Ga in place of one Ni atom 3.4 Å below the ferromagnetic Ni(100) surface was studied in rev-vdW-DF2 (remark: this method missed its lab check on pure metals), where its substitutional formation energy E_f (μ_Ga from gaseous GaH₃ minus 3/2 H₂, μ_Ni from ferromagnetic solid Ni) equals -2.50 eV and its segregation energy E_seg with respect to the same type of site at a depth of 5.2 Å (negative if this site is favoured) equals 0.03 eV.